Q: What does PBEsol+DMFT give for ZrVCu2Ge4 (space group P4mm, #99)?
A: The largest persistent d-electron local moment in the paramagnet is 0.227 μ_B, the instantaneous d-shell moment (maximum over sites) is 1.917 μ_B and the mass enhancement m*/m is 1.180.

Task: estimate the PBEsol+DMFT result for CaTiSb2 (space group R3m, #160).
Answer: largest persistent d-electron local moment in the paramagnet 0.149 μ_B, instantaneous d-shell moment (maximum over sites) 1.555 μ_B and mass enhancement m*/m 1.174

Task: estimate the PBEsol+DMFT result for Ti2AlSiGe (space group Imm2, #44).
Answer: largest persistent d-electron local moment in the paramagnet 0.111 μ_B, instantaneous d-shell moment (maximum over sites) 1.654 μ_B and mass enhancement m*/m 1.161

Q: What does PBEsol+DMFT give for SrRu2GeAs (space group I4mm, #107) (biaxially strained by +2% in the (001) plane)?
A: The largest persistent d-electron local moment in the paramagnet is 0.072 μ_B, the instantaneous d-shell moment (maximum over sites) is 1.441 μ_B and the mass enhancement m*/m is 1.119.

Q: What does PBEsol+DMFT give for Y3Ru2In (space group P4/mmm, #123) (biaxially strained by +2% in the (110) plane)?
A: The largest persistent d-electron local moment in the paramagnet is 0.084 μ_B, the instantaneous d-shell moment (maximum over sites) is 1.462 μ_B and the mass enhancement m*/m is 1.082.

Task: estimate the PBEsol+DMFT result for TiPtSSe3 (space group Pm, #6) (biaxially strained by +0.75% in the (100) plane).
Answer: largest persistent d-electron local moment in the paramagnet 0.033 μ_B and instantaneous d-shell moment (maximum over sites) 1.477 μ_B

Task: estimate the PBEsol+DMFT result for Ta2NbIr (space group P4/mmm, #123).
Answer: largest persistent d-electron local moment in the paramagnet 0.104 μ_B, instantaneous d-shell moment (maximum over sites) 1.697 μ_B and mass enhancement m*/m 1.033

Task: estimate the PBEsol+DMFT result for NbSi2 (space group Cmcm, #63).
Answer: largest persistent d-electron local moment in the paramagnet 0.078 μ_B, instantaneous d-shell moment (maximum over sites) 1.706 μ_B and mass enhancement m*/m 1.059

Q: What does PBEsol+DMFT give for FeB-type MnB (space group Pnma, #62)?
A: The largest persistent d-electron local moment in the paramagnet is 1.248 μ_B, the instantaneous d-shell moment (maximum over sites) is 2.239 μ_B and the mass enhancement m*/m is 2.982.

Task: estimate the PBEsol+DMFT result for V4SnN2O (space group P-6m2, #187).
Answer: largest persistent d-electron local moment in the paramagnet 0.501 μ_B, instantaneous d-shell moment (maximum over sites) 1.807 μ_B and mass enhancement m*/m 1.549

Q: What does PBEsol+DMFT give for Pd3In (space group Pmm2, #25) (lattice parameters set to Pd3Ag values)?
A: The largest persistent d-electron local moment in the paramagnet is 0.032 μ_B, the instantaneous d-shell moment (maximum over sites) is 0.711 μ_B and the mass enhancement m*/m is 1.056.

Q: What does PBEsol+DMFT give for VS2 (space group R-3m) (on the lattice of NbS2)?
A: The largest persistent d-electron local moment in the paramagnet is 0.639 μ_B, the instantaneous d-shell moment (maximum over sites) is 1.862 μ_B and the mass enhancement m*/m is 1.595.

Q: What does PBEsol+DMFT give for CrC4 (space group Pnnm) (on the lattice of CrB4)?
A: The largest persistent d-electron local moment in the paramagnet is 0.276 μ_B, the instantaneous d-shell moment (maximum over sites) is 1.869 μ_B and the mass enhancement m*/m is 1.240.

Q: What does PBEsol+DMFT give for B2 CoAl (space group Pm-3m, #221) (+3% [001]/[110] shear strain)?
A: The largest persistent d-electron local moment in the paramagnet is 0.140 μ_B, the instantaneous d-shell moment (maximum over sites) is 1.314 μ_B and the mass enhancement m*/m is 1.379.

Task: estimate the PBEsol+DMFT result for MnP2 (space group P6/mmm) (remark: not the ground state).
Answer: largest persistent d-electron local moment in the paramagnet 3.565 μ_B and instantaneous d-shell moment (maximum over sites) 3.712 μ_B

Q: What does PBEsol+DMFT give for V6CO2 (space group P-31m, #162)?
A: The largest persistent d-electron local moment in the paramagnet is 0.221 μ_B, the instantaneous d-shell moment (maximum over sites) is 1.858 μ_B and the mass enhancement m*/m is 1.375.

Task: estimate the PBEsol+DMFT result for LiNbSeO6 (space group R3, #146).
Answer: largest persistent d-electron local moment in the paramagnet 0.000 μ_B and instantaneous d-shell moment (maximum over sites) 1.415 μ_B

Task: estimate the PBEsol+DMFT result for ordered Zr0.5Ti0.5NiGe2 (space group P4mm, #99) (at 10 GPa).
Answer: largest persistent d-electron local moment in the paramagnet 0.151 μ_B, instantaneous d-shell moment (maximum over sites) 1.625 μ_B and mass enhancement m*/m 1.220

Q: What does PBEsol+DMFT give for A15 Mo3Ir (at 5 GPa)?
A: The largest persistent d-electron local moment in the paramagnet is 0.125 μ_B, the instantaneous d-shell moment (maximum over sites) is 1.763 μ_B and the mass enhancement m*/m is 1.102.

Task: estimate the PBEsol+DMFT result for Mn3ZnC (space group Pm-3m, #221) (biaxially strained by -1.2% in the (110) plane).
Answer: largest persistent d-electron local moment in the paramagnet 2.567 μ_B and instantaneous d-shell moment (maximum over sites) 3.009 μ_B

Q: What does PBEsol+DMFT give for rutile MoO2 (+1.2% [110]/[001] shear strain)?
A: The largest persistent d-electron local moment in the paramagnet is 1.654 μ_B and the instantaneous d-shell moment (maximum over sites) is 2.139 μ_B.

Task: estimate the PBEsol+DMFT result for BaFe2O6 (space group P-31m, #162) (remark: not the ground state).
Answer: largest persistent d-electron local moment in the paramagnet 2.802 μ_B and instantaneous d-shell moment (maximum over sites) 3.075 μ_B

Q: What does PBEsol+DMFT give for CoAu2CuSn2 (space group Immm, #71) (-0.75% [100] uniaxial strain) (remark: not the ground state)?
A: The largest persistent d-electron local moment in the paramagnet is 0.583 μ_B, the instantaneous d-shell moment (maximum over sites) is 1.481 μ_B and the mass enhancement m*/m is 1.653.

Task: estimate the PBEsol+DMFT result for ZrVP (space group I4/mmm, #139).
Answer: largest persistent d-electron local moment in the paramagnet 0.174 μ_B, instantaneous d-shell moment (maximum over sites) 1.793 μ_B and mass enhancement m*/m 1.162

Q: What does PBEsol+DMFT give for Co2FeAl (space group Fm-3m, #225) (biaxially strained by -1% in the (001) plane)?
A: The largest persistent d-electron local moment in the paramagnet is 2.531 μ_B and the instantaneous d-shell moment (maximum over sites) is 2.752 μ_B.

Task: estimate the PBEsol+DMFT result for 3R-MoSe2.
Answer: largest persistent d-electron local moment in the paramagnet 0.000 μ_B and instantaneous d-shell moment (maximum over sites) 1.757 μ_B

Q: What does PBEsol+DMFT give for Ti3SnC (space group Pm-3m)?
A: The largest persistent d-electron local moment in the paramagnet is 0.249 μ_B, the instantaneous d-shell moment (maximum over sites) is 1.629 μ_B and the mass enhancement m*/m is 1.283.

Q: What does PBEsol+DMFT give for SrPbV2O8 (space group P-3, #147)?
A: The largest persistent d-electron local moment in the paramagnet is 0.000 μ_B and the instantaneous d-shell moment (maximum over sites) is 1.478 μ_B.

Task: estimate the PBEsol+DMFT result for ZrPdNiAl (space group F-43m, #216).
Answer: largest persistent d-electron local moment in the paramagnet 0.125 μ_B, instantaneous d-shell moment (maximum over sites) 1.016 μ_B and mass enhancement m*/m 1.201

Task: estimate the PBEsol+DMFT result for L10 VRh.
Answer: largest persistent d-electron local moment in the paramagnet 0.399 μ_B, instantaneous d-shell moment (maximum over sites) 1.922 μ_B and mass enhancement m*/m 1.371

Task: estimate the PBEsol+DMFT result for InNiSn (space group F-43m).
Answer: largest persistent d-electron local moment in the paramagnet 0.032 μ_B, instantaneous d-shell moment (maximum over sites) 0.943 μ_B and mass enhancement m*/m 1.107

Q: What does PBEsol+DMFT give for Ti2CS (space group R3m) (on the lattice of Hf2CS)?
A: The largest persistent d-electron local moment in the paramagnet is 0.020 μ_B, the instantaneous d-shell moment (maximum over sites) is 1.549 μ_B and the mass enhancement m*/m is 1.158.